Computed values

| Crystal | System | Functional | Remark | Vertical transition level relative to the a-InGaZn$_4$O$_7$ valence band maximum, q = +3 → +2 [eV] | E$_{rel}$ (q: +3 → +2, after the vertical transition) [eV] | Configuration coordinate displacement ΔQ for the +3/+2 transition [amu^½ Å] |
|---|---|---|---|---|---|---|
| interstitial Cu near the interface of amorphous HfO2 on amorphous InGaZn4O7 | 1.7 Å into the amorphous InGaZn4O7 from interface 2, bonded to 4 O at charge +3, bonded to 3 O + 2 Zn at charge +1 | HSE | one site in one model; the glass itself may hold the carrier; includes a wider rearrangement of the stack; the defect moves or rebonds away from this site; its depth differs with its charge; includes rebonding | 2.04 | 1.36 | 36.8 |